a-Ga-Zn-O (cation ratio Ga:Zn = 2:1), O atom (neighbours Ga at 1.89 Å (which has 4 O), Ga at 1.92 Å (4 O), Ga at 1.94 Å (4 O); 2.19 Å from the defect) at an O vacancy (charge +2; the missing O was bonded to 3 Ga; nearest metals Ga at 1.7 Å, Ga at 1.9 Å, Ga at 2.5 Å, Ga at 3.3 Å and Zn at 3.3 Å) by r²SCAN with a full core hole (remark: such values missed their lab check; a learned potential made the glass; includes a lasting rearrangement of the glass) -> O K-edge XAS onset shift vs. the same atom in the defect-free structure 0.45 eV, O K-edge XAS centroid shift vs. the same atom in the defect-free structure -0.33 eV
amorphous multicomponent oxide with In, Ga and Zn cations in a mole ratio of 1:1:2, nearest metal to an H on metal at an O vacancy holding two H (charge 0) by LAK on r²SCAN geometries (remark: such values missed their lab check, which had only other elements; a learned potential made the glass; some sites include a lasting rearrangement of the glass) -> site-averaged magnitude of C_Q for ¹¹⁵In (7 sites with In in that position) 333 MHz, smallest ¹¹⁵In NMR quadrupolar coupling magnitude C_Q among 7 sites where the atom in question is indium 188 MHz, upper end of the range of ¹¹⁵In C_Q magnitudes at 7 indium sites 503 MHz, spread (1 s.d.) in the absolute value of the nuclear quadrupole coupling constant C_Q of ¹¹⁵In among 7 sites where the atom is indium 110 MHz
amorphous SiO₂ surface with 4.1 OH groups per nm², band of the O-H stretch of OH bonded to Si (one mode per cell) at the reacting site after the step (O)2Hf(NEtMe)2* + H2O → (O)2Hf(NEtMe)(OH)* + HNEtMe (earlier: Hf(NEtMe)4 binds at O-H and loses NEtMe as HNEtMe, then the grafted group loses NEtMe as HNEtMe to another O-H), computational cell 1.5 nm² in area by r²SCAN+rVV10 (remark: such values missed their lab check in r2SCAN+rVV10; one small patch, and a learned potential made the glass; the product may have lower forms) -> harmonic wavenumber 3809 cm^-1, Morse-corrected vibrational frequency 3626 cm^-1, harmonic frequency of the deuterated isotopologue (D replacing H) 2772 cm^-1
the aqueous equilibrium [Ga(C6H5N3)(H2O)5]³⁺ + C6H5N3 ⇌ [Ga(C6H5N3)2(H2O)4]³⁺ + H2O, ligand, in any protonation state: benzotriazole by PBE0-D3(BJ)/SMD//B3LYP-D4 with no outer waters (remark: the same calculation in ωB97M-V/SMD missed its lab check; the method's mean absolute error on like measurements is 10.0 log units) -> log10 of the complex formation constant at 25 °C 1.8
the reaction Rh(C2H4)2(Cp)* → Rh(C2H4)2* + (Cp)* on Rh(111) precovered with 1.9 (Cp) per nm², 1.57 nm² cell by harmonic transition-state theory on optB88-vdW//rev-vdW-DF2 (remark: the same calculation in rev-vdW-DF2 missed its lab check on clean surfaces' barriers; only an estimate, as no saddle converged; may be too fast, as any rise to the separated fragments isn't counted) -> log10 of the forward rate constant in s⁻¹ at 200 °C 4.8, log10 of the forward rate constant in s⁻¹ at 300 °C 6.2, log10 of the forward rate constant in s⁻¹ at 400 °C 7.2
gas-phase formation of W(OOH)Cl₅ and HCl from WCl₆ and H₂O₂ by protonolysis by transition-state theory with Eckart tunneling on ωB97M-V//ωB97X-D3(BJ) (ωB97X-V for some structures) (remark: this method missed its lab check on rates) -> base-10 logarithm of the limiting high-pressure rate constant k∞ in cm³ molecule⁻¹ s⁻¹ at 100 °C -24.5, base-10 logarithm of the limiting high-pressure rate constant k∞ in cm³ molecule⁻¹ s⁻¹ at 200 °C -22.2, base-10 logarithm of the limiting high-pressure rate constant k∞ in cm³ molecule⁻¹ s⁻¹ at 300 °C -20.6, base-10 logarithm of the limiting high-pressure rate constant k∞ in cm³ molecule⁻¹ s⁻¹ at 400 °C -19.4
ZrSSe(S-Zr-Se)/ZrSe₂ on sliding AbC AcB → AbC BaC, ZrSSe on top and its atoms listed from the bottom, stacking written from the bottom layer up, anion sites capitalized, lattice mismatch fully accommodated by strain by rev-vdW-DF2 (remark: not checked against measurements) -> lattice parameter 3.740 Å, change in the electrostatic potential step (top vacuum minus bottom vacuum) -97.5 mV, reversible 2D polarisation P⊥ (half the absolute change in perpendicular dipole moment per unit area) 0.432 pC/m
α-WB in I41/amd by GGA-PBEsol (remark: not checked against measurements) -> areal ballistic conductance for transport normal to the (001) plane 0.579 ×10¹⁵ S/m², areal ballistic conductance for transport normal to the (100) plane 0.786 ×10¹⁵ S/m², areal ballistic conductance for transport normal to the (110) plane 0.756 ×10¹⁵ S/m², areal ballistic conductance for transport normal to the (101) plane 0.782 ×10¹⁵ S/m², areal ballistic conductance for transport normal to the (111) plane 0.755 ×10¹⁵ S/m², orientation-averaged ballistic conductance per unit area 0.722 ×10¹⁵ S/m²